At the r2SCAN+rVV10 level, C2H5N9Te (P2_1/c, #14) shows a field gradient Vzz (Te) of -73.5 ×10²¹ V/m² and a field gradient's asymmetry (Te) of 0.16.
According to r²SCAN, YAg2Au4Al (R-3m) has a field gradient Vzz (Y) of 0.75 ×10²¹ V/m², a field gradient's asymmetry (Y) of 0.00, a field gradient Vzz (Ag) of 0.74 ×10²¹ V/m², a field gradient's asymmetry (Ag) of 0.00, a field gradient Vzz (Al) of -1.60 ×10²¹ V/m² and a field gradient's asymmetry (Al) of 0.00.
At the r²SCAN level, β-Cl3NY2 shows a field gradient Vzz (N) of 1.70 ×10²¹ V/m², a field gradient's asymmetry (N) of 0.38, a quadrupole coupling size (N) of 0.841 MHz and a highest NQR line (N) of 0.711 MHz.
At the r2SCAN+U level, MgO10V4 (P-1, #2) shows a field gradient Vzz (Mg) of 2.33 ×10²¹ V/m², a field gradient's asymmetry (Mg) of 0.68, a quadrupole coupling size (Mg) of 11.2 MHz and a highest NQR line (Mg) of 3.13 MHz.
According to r2SCAN+rVV10, AgMo6Te6 (C2/m, #12) has a field gradient Vzz (Ag) of -5.27 ×10²¹ V/m² and a field gradient's asymmetry (Ag) of 0.02.
At the r²SCAN level, MgCuGa (P-62m) shows a field gradient Vzz (Mg) of -0.33 ×10²¹ V/m², a field gradient's asymmetry (Mg) of 0.66, a quadrupole coupling size (Mg) of 1.58 MHz, a highest NQR line (Mg) of 0.441 MHz, a field gradient Vzz (Ga) of 5.90 ×10²¹ V/m² and a field gradient's asymmetry (Ga) of 0.22.
At the r2SCAN+U level, CeCr2CsO8 (C2/m, #12) shows a field gradient Vzz (Cs) of -7.35 ×10²¹ V/m², a field gradient's asymmetry (Cs) of 0.37, a quadrupole coupling size (Cs) of 0.610 MHz, a highest NQR line (Cs) of 0.129 MHz, a field gradient Vzz (Cr) of -1.38 ×10²¹ V/m² and a field gradient's asymmetry (Cr) of 0.58.
At the r²SCAN level, BiK2MoO8P (Ibca, #73) shows a field gradient Vzz (K) of -2.83 ×10²¹ V/m², a field gradient's asymmetry (K) of 0.42, a quadrupole coupling size (K) of 4.12 MHz, a highest NQR line (K) of 2.12 MHz, a field gradient Vzz (Bi) of 4.87 ×10²¹ V/m² and a field gradient's asymmetry (Bi) of 0.38.
At the r2SCAN+U level, BaO8P2V (P-1, #2) shows a field gradient Vzz (Ba) of 7.38 ×10²¹ V/m², a field gradient's asymmetry (Ba) of 0.30, a quadrupole coupling size (Ba) of 42.1 MHz, a highest NQR line (Ba) of 21.4 MHz, a field gradient Vzz (V) of 6.68 ×10²¹ V/m² and a field gradient's asymmetry (V) of 0.28.
At the r²SCAN level, BaF8La2 (C2/m, #12) shows a field gradient Vzz (Ba) of 6.62 ×10²¹ V/m², a field gradient's asymmetry (Ba) of 0.21, a quadrupole coupling size (Ba) of 37.8 MHz, a highest NQR line (Ba) of 19.0 MHz, a field gradient Vzz (La) of 9.52 ×10²¹ V/m² and a field gradient's asymmetry (La) of 0.23.
At the r2SCAN+rVV10 level, C25H32F6NO2PRu (P1) shows a field gradient Vzz (N) of -7.16 ×10²¹ V/m², a field gradient's asymmetry (N) of 0.22, a quadrupole coupling size (N) of 3.54 MHz, a highest NQR line (N) of 2.85 MHz, a field gradient Vzz (Ru) of 5.77 ×10²¹ V/m² and a field gradient's asymmetry (Ru) of 0.55.
According to r2SCAN+rVV10, Cs3NpPu3Te8 (R-3m, #166) has a field gradient Vzz (Cs) of -8.78 ×10²¹ V/m², a field gradient's asymmetry (Cs) of 0.48, a quadrupole coupling size (Cs) of 0.728 MHz and a highest NQR line (Cs) of 0.152 MHz.
According to r²SCAN, BaLaO6RuZn (I-4, #82) has a field gradient Vzz (Ru) of -0.55 ×10²¹ V/m², a field gradient's asymmetry (Ru) of 0.13, a quadrupole coupling size (Ru) of 6.09 MHz and a highest NQR line (Ru) of 1.82 MHz.
According to r2SCAN+U, CrF6MnRb (P312, #149) has a field gradient Vzz (Rb) of -4.53 ×10²¹ V/m², a field gradient's asymmetry (Rb) of 0.00, a quadrupole coupling size (Rb) of 14.6 MHz, a highest NQR line (Rb) of 7.31 MHz, a field gradient Vzz (Mn) of 2.74 ×10²¹ V/m² and a field gradient's asymmetry (Mn) of 0.00.
At the r²SCAN level, CaIn2LaRh4 (P-6m2, #187) shows a field gradient Vzz (Ca) of -3.41 ×10²¹ V/m², a field gradient's asymmetry (Ca) of 0.00, a quadrupole coupling size (Ca) of 3.37 MHz, a highest NQR line (Ca) of 0.722 MHz, a field gradient Vzz (La) of -1.62 ×10²¹ V/m² and a field gradient's asymmetry (La) of 0.00.
According to r²SCAN, CGdSi2W2Y (Cm, #8) has a field gradient Vzz (C) of -3.32 ×10²¹ V/m² and a field gradient's asymmetry (C) of 0.51.
According to r²SCAN, rubidium germanide (RbGe) (I4_1/acd, #142) has a field gradient Vzz (Ge) of -2.62 ×10²¹ V/m², a field gradient's asymmetry (Ge) of 0.66, a quadrupole coupling size (Ge) of 12.4 MHz and a highest NQR line (Ge) of 2.00 MHz.
According to r²SCAN, UCoB4 (Pbam) has a field gradient Vzz (Co) of 3.20 ×10²¹ V/m², a field gradient's asymmetry (Co) of 0.40, a quadrupole coupling size (Co) of 32.5 MHz and a highest NQR line (Co) of 6.85 MHz.
According to r2SCAN+rVV10, At2Ce2Pb (P-3m1, #164) has a field gradient Vzz (Pb) of -0.40 ×10²¹ V/m², a field gradient's asymmetry (Pb) of 0.37, a field gradient Vzz (At) of -0.74 ×10²¹ V/m² and a field gradient's asymmetry (At) of 0.03.
According to r²SCAN, InLa3Pt (C2/m, #12) has a field gradient Vzz (In) of 7.09 ×10²¹ V/m², a field gradient's asymmetry (In) of 0.07, a quadrupole coupling size (In) of 132 MHz and a highest NQR line (In) of 22.0 MHz.
According to r²SCAN, MoPtRhW (Pmmm, #47) has a field gradient Vzz (Rh) of -3.47 ×10²¹ V/m² and a field gradient's asymmetry (Rh) of 0.29.
According to r2SCAN+U, MnOF (R-3m) has a field gradient Vzz (Mn) of 1.72 ×10²¹ V/m², a field gradient's asymmetry (Mn) of 0.00, a quadrupole coupling size (Mn) of 13.7 MHz, a highest NQR line (Mn) of 4.12 MHz, a field gradient Vzz (O) of 4.36 ×10²¹ V/m² and a field gradient's asymmetry (O) of 0.00.
At the r²SCAN level, CoLaSn3 (I4mm, #107) shows a field gradient Vzz (La) of -0.43 ×10²¹ V/m², a field gradient's asymmetry (La) of 0.00, a quadrupole coupling size (La) of 2.16 MHz, a highest NQR line (La) of 0.463 MHz, a field gradient Vzz (Co) of -2.97 ×10²¹ V/m² and a field gradient's asymmetry (Co) of 0.00.
According to r²SCAN, LiBa4AuO6 (Cmcm) has a field gradient Vzz (Li) of -0.22 ×10²¹ V/m², a field gradient's asymmetry (Li) of 0.10, a quadrupole coupling size (Li) of 0.210 MHz and a highest NQR line (Li) of 0.105 MHz.